Simulation summary

At the DFT (r2SCAN) level, Cu3Sn [P63/mmc] shows a density of states within about 0.2 eV of the Fermi level of 0.247 states/eV per atom.
At the PET-OMat-S (machine-learned potential) level, a neutral Al vacancy (site 3 of 3) in IrCoCu2Al4 [Cmm2] (32-atom cell, from the pure elements) shows a formation energy of 2.47 eV.
According to DFT (PBE), a neutral Ga interstitial in InGaAs2 [Pm] (32-atom cell, from the pure elements) (remark: doubtful: it includes the strain energy of another functional's geometry) has a formation energy of 1.88 eV.
According to DFT (PBE), monoclinic CoRuSi2 [P21] has a density of states within about 0.2 eV of the Fermi level of 0.466 states/eV per atom, a spin polarisation near the Fermi level of -16.11 % and a largest spin moment on one atom of 0.686 μB.
According to MACE-MPA-0 (machine-learned potential), scheelite-type zirconium germanate has a formation energy of -2.69 eV/atom.
According to DFT (PBEsol), the Al_Si defect in 3C-silicon carbide [F-43m] (1 in 16) has a lattice constant a of 4.374 Å, a mean distance from the doped site to its 4 nearest neighbours of 1.984 Å and a change in volume per atom of 1.027 %.
According to PET-OMat-S (machine-learned potential), the Bi_Sn defect (next to 4 Ge) in trigonal ordered Sn0.25Si0.25Ge0.5 [P3m1] (1 in 8) has a substitution energy of 0.69 eV.
Experiment gives GeO2 (rutile, P42/mnm) an optical gap of 5.35 eV (direct-allowed transition). At the B3LYP level, β-quartz germanium dioxide shows a calculated band gap of 5.07 eV.
At the PBE+D3(BJ) level, W3ReS6Se2 [Cm] shows a lattice constant a of 12.44 Å, a lattice constant b of 3.166 Å, a lattice constant c of 10.95 Å, a density of 8.468 g/cm³, a mean distance to the nearest neighbour of 2.424 Å and a β of the conventional cell of 98.32 °.
According to SevenNet-0 (machine-learned potential), Sb substituting for Te in rock-salt PbTe [Fm-3m] (1 in 16) has a substitution energy of 0.98 eV.
Measurements on Zr (α (hcp), P63/mmc) find a mean surface energy of 1.9 J/m². At the EAM (force field) level, an alpha-zirconium(11-20) slab (11.1 Å film) shows a surface energy of 1.52 J/m2.
According to DFT (PBEsol), monoclinic CoFe4 [C2/c] has a shortest distance between two atoms of 2.363 Å.